We ran HSE06 hybrid DFT on ordered Sn<sub>1.5</sub>Si<sub>1.5</sub>Pb (space group Amm2) (3 GPa) and found that its volume is 28.6 Å³/atom.

We ran DFT (PBEsol) on BaRbAs (space group P6<sub>3</sub>/mmc) (remark: without LO-TO splitting) and found that its highest zone-center phonon frequency is 119 cm-1.

When Cu2HgSiSeS2Te (space group Cm) (-1% uniaxial strain along [100]) is calculated with GLLB-SC, the calculated band gap is 1.04 eV.

We ran MEAM (force field) on AlCo<sub>7</sub> (space group Fm-3m) (uniaxial strain ε = -1.5% along [001]) (remark: without LO-TO splitting) and found that its highest zone-center phonon frequency is 319 cm-1.

When Zn<sub>2</sub>SrO<sub>3</sub> (space group Immm) is calculated with DFT (PBEsol), the static dielectric constant is 25.0.

When RhBiI<sub>6</sub> (space group C2) (uniaxial strain ε = -0.75% along [100]) is calculated with SevenNet-l3i5+D3(BJ) (machine-learned potential), the volume is 37.1 Å³/atom.

When Bi4Sb2S3 (space group P-3m1) is calculated with HSE06+D3(BJ), the calculated band gap is 0.73 eV.

When ordered GaSe<sub>0.75</sub>S<sub>0.25</sub> (space group P6<sub>3</sub>mc) ((0001)-plane biaxial strain: +2.4%) is calculated with TASK, the calculated band gap is 1.77 eV.

When InAu<sub>6</sub> (space group P4/mmm) is calculated with r²SCAN+rVV10, the density of states within about 0.2 eV of the Fermi level is 0.308 states/eV per atom.

We ran BEEF-vdW on MoHfGe<sub>2</sub> (space group R-3m) and found that its calculated band gap is 0.00 eV.

We ran DFT (PBEsol) on In2Ga3Ge (space group Pm) (remark: doubtful: the cell and its end members may not have kept one structure) and found that its energy of mixing from InGa2 and InGe2 in the I4/mmm structure is 0.134 meV/atom.

When AgCs<sub>3</sub>Br<sub>2</sub> (space group I4/mmm) is calculated with DFT-LDA, the calculated smallest direct gap is 1.655 eV.